| Crystal | Space group | Theory | Result |
|---|---|---|---|
| Pb4SnS4Se | R-3m | PBEsol | ΔHf -0.54 eV per atom |
| Ir3Si | I4/mcm | PBEsol | average volume per atom 13.6 Å³/atom |